NiSi$_2$ (Fm-3m, no. 225), native Si interstitial (Si$_{i}$) by r2SCAN + transition-state theory with r2SCAN vibrations (remark: this method missed its lab check on diffusion in compounds; its lowest form is Si on Ni's site plus Ni interstitial) => log10 of the defect's own diffusion coefficient in cm²/s at 300 °C -11.8
decomposition of surface-bound C$_2$H$_5$ to surface-bound CH$_3$ and CH$_2$ on silicon-terminated TaSi$_2$(10-12) by harmonic transition-state theory on r2SCAN+rVV10//rev-vdW-DF2 (remark: the same calculation in rev-vdW-DF2 missed its lab check on barriers) => log10 of the forward rate constant in s⁻¹ (200 °C) -6.2, log10 of the forward rate constant in s⁻¹ (300 °C) -2.8, log10 of the forward rate constant in s⁻¹ (400 °C) -0.4
pair of neutral H and Ni atoms in vacuum, lowest electronic state obtained, classical binary collision, repulsive part of the potential only, energy in the centre-of-mass frame by scalar-relativistic r2SCAN (remark: not checked against measurements) => momentum-transfer cross section (at 100 eV) 0.716 Å², momentum-transfer cross section (at 300 eV) 0.342 Å², momentum-transfer cross section (at 1000 eV) 0.124 Å², momentum-transfer cross section (at 3000 eV) 0.0368 Å²
Al$_2$O$_3$ in the amorphous state, reaction Al-O + CH3OH → Al-OCH3 + H-O of one molecule with one Al-O bond, one bond selected for low product energy, r = 1.72 Å, CN(attacked Al) = 4 O, CN(leaving O) = 3 Al, angles to the bond at the leaving atom 127° and 148° by r2SCAN+rVV10 (remark: this method missed its lab check on reaction energies; a learned potential made the glass; other bonds change too; the search is unsure in glasses with a metal; the molecule falls apart with no barrier; the attacked bond doesn't fully break) => reaction energy (from the free gas and the empty glass, negative if favourable) -0.11 eV